DFT results

HSE06 gives GaOSc2Y in #63 a formation enthalpy of -1.52 eV atom⁻¹.

HSE06 predicts that O3SiZn in #161 has a formation enthalpy of -2.18 eV atom⁻¹. Experimentally, O3SiZn (phase not stated) has a formation enthalpy of -1260 kJ/mol (298 K).

LAK predicts that ordered Ga0.2Al0.8N in #82 (remark: doubtful: it includes the strain energy of another functional's geometry) has a formation enthalpy of -1.41 eV atom⁻¹.

SevenNet-0 (machine-learned potential) gives CdPb3SSe3 in #8 a formation enthalpy of -0.54 eV atom⁻¹.

PET-MAD-S 1.6 (machine-learned potential) predicts that AlLa2Mg in #123 (remark: doubtful: it relaxed to a cell whose proportions differ from the given one's by over 8%) has a formation enthalpy of -0.27 eV atom⁻¹.

r2SCAN gives AlGaSSe2 in #9 a formation enthalpy of -0.92 eV atom⁻¹.

r2SCAN-L gives As5La8S3 in #166 a formation enthalpy of -2.03 eV atom⁻¹.

LDA predicts that PbZrO3 in Pbam (remark: doubtful: it includes the strain energy of another functional's geometry) has a formation enthalpy of -2.74 eV atom⁻¹.

r2SCAN gives Ba3Cu2O5 in #71 a formation enthalpy of -2.02 eV atom⁻¹.

r2SCAN-L gives Bi3Sb3Se4S2Te3 in P1 (remark: doubtful: it includes the strain energy of another functional's geometry) a formation enthalpy of -0.25 eV atom⁻¹.

PET-OMAD-S (machine-learned potential) predicts that Cs5KS6 in #38 has a formation enthalpy of -0.99 eV atom⁻¹.

r2SCAN+rVV10 gives MoWOsTe4 in P-1 (remark: doubtful: it includes the strain energy of another functional's geometry) a formation enthalpy of -0.21 eV atom⁻¹.

BEEF-vdW predicts that TaNi2AlGe2 in I4mm has a formation enthalpy of -0.17 eV atom⁻¹.

rev-vdW-DF2 predicts that LiPo2Y in #166 (remark: doubtful: it includes the strain energy of another functional's geometry) has a formation enthalpy of -1.11 eV atom⁻¹.

r2SCAN gives GeHg2P4Si in #82 a formation enthalpy of -0.06 eV atom⁻¹.

PBEsol gives CuRh3 in #139 a formation enthalpy of 0.10 eV atom⁻¹.

BEEF-vdW gives CaO8V2Zr in #119 a formation enthalpy of -2.88 eV atom⁻¹.

PET-OMat-S (machine-learned potential) predicts that SnZn3S4 in P-43m has a formation enthalpy of -0.56 eV atom⁻¹.

r2SCAN predicts that As5Ga6P in #8 has a formation enthalpy of -0.47 eV atom⁻¹.

PBEsol predicts that OsTe2 in Pnnm has a formation enthalpy of -0.09 eV atom⁻¹.

BLYP gives Rh2ScSi2 in #139 (remark: doubtful: it includes the strain energy of another functional's geometry) a formation enthalpy of -0.86 eV atom⁻¹.

MS1 predicts that Se8SnTi2Zr in #3 (remark: doubtful: it includes the strain energy of another functional's geometry) has a formation enthalpy of -0.97 eV atom⁻¹.

PET-OMAD-S (machine-learned potential) predicts that PbTe3 in P4/nmm has a formation enthalpy of -0.14 eV atom⁻¹.

SevenNet-l3i5 (machine-learned potential) predicts that AgCaGeNi in #129 has a formation enthalpy of -0.40 eV atom⁻¹.